At the PET-MAD (a learned potential, repeats: 2x2x1) level, Si migration along the Si⁰-Si²⁺-O path at the Si(110)/SiO2 interface (model D, entry 25, Si-Si bond length 2.35 Å, Si-O-Si bond angle 134°) shows a formation energy relative to the atom in crystalline Si of 2.59 eV.
According to r²SCAN (VASP, relaxed, arrangements: 6, cutoff ev: 600, force limit: 0.015, mesh: 3), the elementary diffusion step of Pb across the O–Ge–O unit, with Si(IV) replaced by Ge, at the SiO2-on-Si(111) boundary (structural model A, around site 1, 117° and 117° Si–O–Si bridges) has a formation energy relative to the atom in crystalline Si of 0.4 eV.
At the r²SCAN (VASP, relaxed, arrangements: 3) level, S migrating along Si²⁺–O–Si³⁺ at the Si(110)/SiO2 interface (model C, across site 28, Si–O–Si angle of 144°) shows a formation energy relative to the atom in crystalline Si of 0.5 eV.
At the HSE06 level, the thick, rough Si(001)/SiO2 interface model A with one As atom hopping along Si(1+)-Si(2+)-O (entry #16, Si-Si distance 2.37 Å, Si-O-Si angle 136 degrees) shows a formation energy relative to the atom in crystalline Si of 1.93 eV, an energy change in the hop of 1.37 eV and a migration barrier of 1.77 eV.
According to HSE06, the interfacial Ge diffusion step in Si(001)/SiO2 (model B, entry 46, path Si⁰→Si²⁺→O, r(Si-Si) = 2.34 Å, θ(Si-O-Si) = 150°, strain = +1.4%) has a formation energy relative to the atom in crystalline Si of 4.38 eV.
According to HSE06, the Ge jump along O-Sn-O, with Sn replacing Si⁴⁺, at a +2.0%-strained Si(110)/SiO2 interface (model B, around site 16, ∠Si-O-Si = 136° and 135°) has a formation energy relative to the atom in crystalline Si of 3.25 eV.
At the HSE06 level, O-to-O hopping of boron across Si⁴⁺ in glassy SiO2 (model A, around site 1, ∠SiOSi = 119° and 138°) shows a formation energy relative to the atom in crystalline Si of 2.43 eV.
According to HSE06, phosphorus diffusion via O-Si⁴⁺-O around site 113 (Si-O-Si bond angles of 148° and 147°) in amorphous SiO2 in the presence of an O vacancy has a formation energy relative to the atom in crystalline Si of 3.20 eV, an energy change in the hop of -0.660 eV and a migration barrier of 0.98 eV.
At the r²SCAN (VASP, relaxed, repeats: 2x1x1) level, the Si(+1)–O–Si(+4) diffusion step for H at crossing 16 (140° Si–O–Si angle) of the model D Si(110)–SiO2 boundary shows a formation energy relative to the atom in crystalline Si of -0.29 eV.